Simulation summary

When Ge₂TiF₈ (C2/m, No. 12) is calculated with rVV10, the formation energy is -2.8 eV per atom. We ran HSE on AlGa₂Ti (I4/mmm, No. 139) and found that its formation energy is -0.4 eV per atom. When ZnMgSeS (I4₁md, No. 109) is calculated with r²SCAN, the formation energy is -1.1 eV per atom. When TiSn₂Se₄Te₂ (C2/m, No. 12) is calculated with vdW-DF3-opt2 (remark: doubtful: this method may have relaxed the cell to another structure than the given one), the formation energy is -0.5 eV per atom.